Calculated properties

## rhombohedral Ba2NF (space group R-3m), +1.6% biaxial strain parallel to (0001)
PET-MAD-S 1.6 (machine-learned potential) results
volume per atom: 23.6 Å³ per atom

## orthorhombic Rb4Li2BiSb (space group Amm2)
evGW0@PBEsol results
calculated bandgap: 1.19 eV

## monoclinic CsKAg2O4 (space group C2)
SevenNet-l3i5 (machine-learned potential) results
volume per atom: 23.7 Å³ per atom

## RbGeSbI6 (space group P312)
PBEsol results
elastic Debye temperature θD: 82.51 K

## triclinic Sn7PbO12 (space group P1)
HSE06 results
remark: doubtful: it includes the strain energy of another functional's geometry
mixing energy relative to Pb2O3 and Sn2O3 in the P21/c structure: 69.07 meV/atom

## tetragonal Pb2VO4 (space group I4/mmm)
rMS-RPBEl results
magnetization M: 0.14 μB/atom

## tetragonal Rb2KIrCl6 (space group I4/m)
PET-MAD-S 1.6 (machine-learned potential) results
volume per atom: 29.0 Å³ per atom

## monoclinic VTi3Si2Ge2 (space group Pm)
r2SCAN results
volume per atom: 14.9 Å³ per atom

## cubic LaYHgZn (space group F-43m)
HSE06 results
ΔEf: -0.46 eV atom⁻¹

## rhombohedral SrCaNBr (space group R3m)
PBEsol results
bulk modulus K: 55 GPa

## La2CrMoO8 (space group C2)
r2SCAN results
remark: doubtful: the cell and its end members may not have kept one structure
mixing energy relative to LaMoO4 and LaCrO4 in the C2/c structure: -54.78 meV/atom

## tetragonal YScGa (space group P4/nmm)
PBEsol results
density of states within about 0.2 eV of the Fermi energy: 1.575 states/eV per atom
Voigt–Reuss–Hill shear modulus: 26.71 GPa
aggregate Young's modulus Y (VRH): 70.60 GPa
C11: 85.92 GPa
C12: 59.57 GPa
C13: 51.26 GPa